Computed values

Crystal & System & Theory & Remark & Result \\
\hline
clean rutile SnO$_2$(110) & ordered monolayer of the sulfonic acid C8H18O3S (R-SO3H → RSO3* + H*, R = octyl, H* on a surface anion), packing density 3.11 molecules/nm², 2 per supercell & BEEF-vdW on rev-vdW-DF2 geometries & this kind of calculation missed its lab check; sensitive to the slab's thickness; such changes were mostly too negative & WF shift vs. uncoated substrate (flat-band vacuum-level step) -1.21 eV \\
(111) face of bare iridium & ordered monolayer of the alcohol C4H10O (R-OH → RO* + ½ H2, R = butyl), packing density 4.49 molecules/nm², 2 per supercell & rev-vdW-DF2 & this kind of calculation missed its lab check; such changes were mostly too negative & change in work function after coating (Δφ) -1.27 eV \\
(111) face of bare gold & ordered monolayer of the alcohol C10H5F17O (R-OH → RO* + ½ H2, R = 1H,1H,2H,2H-perfluorodecyl), packing density 3.43 molecules/nm², 1 per supercell & BEEF-vdW on rev-vdW-DF2 geometries & this kind of calculation missed its lab check; such changes were mostly too negative; without the herringbone reconstruction & change in work function after coating (Δφ) 1.17 eV \\
(110) face of bare copper & ordered monolayer of the carboxylic acid C13H26O2 (R-COOH → RCOO* + ½ H2, R = dodecyl), packing density 3.72 molecules/nm², 1 per supercell & rev-vdW-DF2 & this kind of calculation missed its lab check; such changes were mostly too negative; a thicker slab binds a little more weakly & change in work function after coating (Δφ) -0.31 eV \\
bare tetragonal SrTiO3(001), TiO2-ended & ordered monolayer of the amine C18H39N (R-NH2 → RNH2*, R = octadecyl), packing density 3.3 molecules/nm², 1 per supercell & optB88-vdW on rev-vdW-DF2 geometries & this kind of calculation missed its lab check; such changes were mostly too negative & WF shift vs. uncoated substrate (flat-band vacuum-level step) -2.09 eV \\
(0001) face of bare ruthenium & ordered monolayer of the carboxylic acid C7H5F9O2 (R-COOH → RCOO* + ½ H2, R = 1H,1H,2H,2H-perfluorohexyl), packing density 3.17 molecules/nm², 2 per supercell & r2SCAN+rVV10 on rev-vdW-DF2 geometries & this kind of calculation missed its lab check; such changes were mostly too negative & change in work function after coating (Δφ) 0.54 eV \\
bare (0001) surface of α-Al$_2$O$_3$ & ordered monolayer of the carboxylic acid C12H24O2 (R-COOH → RCOO* + H*, R = undecyl, H* on a surface anion), packing density 2.56 molecules/nm², 1 per supercell & optB88-vdW on rev-vdW-DF2 geometries & this kind of calculation missed its lab check; such changes were mostly too negative & WF shift vs. uncoated substrate (flat-band vacuum-level step) -0.90 eV \\
pristine m-HfO$_2$(001) & ordered monolayer of the carboxylic acid C12H25NO2 (R-COOH → RCOO* + H*, R = 11-aminoundecyl, H* on a surface anion), packing density 2.53 molecules/nm², 2 per supercell & optB88-vdW on rev-vdW-DF2 geometries & this kind of calculation missed its lab check; such changes were mostly too negative; the surface may rebuild to a lower form; includes a rearrangement of the surface & WF shift vs. uncoated substrate (flat-band vacuum-level step) -1.45 eV \\
bare TiN(100) & ordered monolayer of the carboxylic acid C19H38O2 (R-COOH → RCOO* + ½ H2, R = octadecyl), 3.74 molecules per nm², 1 per cell & rev-vdW-DF2 & this kind of calculation missed its lab check; such changes were mostly too negative & change in work function after coating (Δφ) 0.14 eV \\
unmodified AlN (10-10) surface & ordered monolayer of the carboxylic acid C7HF5O2 (R-COOH → RCOO* + H*, R = pentafluorophenyl, H* on a surface anion), packing density 3.24 molecules/nm², 2 per supercell & BEEF-vdW on rev-vdW-DF2 geometries & this kind of calculation missed its lab check; such changes were mostly too negative & WF shift vs. uncoated substrate (flat-band vacuum-level step) -0.64 eV \\
(110) face of bare tantalum & ordered monolayer of the phosphonic acid C4H11O3P (R-PO(OH)2 → RPO3* + H2, R = butyl), packing density 5.21 molecules/nm², 2 per supercell & r2SCAN+rVV10 on rev-vdW-DF2 geometries & this kind of calculation missed its lab check; such changes were mostly too negative & change in work function after coating (Δφ) -3.14 eV \\
(111) face of bare nickel & ordered monolayer of the thiol C18H38S (R-SH → RS* + ½ H2, R = octadecyl), packing density 5.5 molecules/nm², 2 per supercell & BEEF-vdW on rev-vdW-DF2 geometries & this kind of calculation missed its lab check; such changes were mostly too negative & change in work function after coating (Δφ) -1.65 eV \\